DFT results

Crystal; Symmetry; Functional; Result
Ca-Ta-Ru compound CaTa₂Ru₃; P4/mmm; DFT (r2SCAN); "theoretical density 11.38 g/cm3; signed distance to the hull of all other phases (positive above) -5 meV atom⁻¹; cohesive energy 6.49 eV atom⁻¹; D(E_F) 0.28 per eV per atom"
SbB₁₅Se₁₆; Cm; r2SCAN+D4; "shear modulus μ 28 GPa; Young's modulus 67 GPa"